Calculated properties

Task: estimate the r²SCAN shifted to the HSE06 gap result for neodymium rhenium oxide (Nd₃ReO₇) (Cmcm).
Answer: long-wavelength index of refraction 2.23, ε∞ 4.96, n(589 nm) 2.12, zero-frequency electronic birefringence Δn(0) 0.083, Δn(589 nm) 0.670 and absorption threshold for vertical transitions at α = 1 μm⁻¹ 1.75 eV

Q: What does DFT-r2SCAN give for strontium yttrium nickel germanide (SrYNi₂Ge₄) (Amm2)?
A: The optical reflectivity R at 450 nm is 40 %, the optical reflectivity R at 550 nm is 44 %, the optical reflectivity R at 633 nm is 43 % and the optical reflectivity R at 650 nm is 44 %.

Q: What does DFT-r2SCAN give for YNiGa (P-62m)?
A: The cell volume per atom is 17.7 Å3/atom.

Q: What does DFT-r2SCAN give for Mg₅In₈Sn intermetallic (I4̄)?
A: The In 5s electron count per atom (filled states) is 1.4, the occupied In 5s band centre relative to EF is -5.30 eV, the In 5p electron count per atom (filled states) is 2.4, the occupied In 5p band centre relative to EF is -2.86 eV, the Sn 5s electron count per atom (filled states) is 1.6 and the occupied Sn 5s band centre relative to EF is -6.55 eV.